DFT results

[r2SCAN+rVV10] ThGe (space group Fm-3m): compression modulus = 93 GPa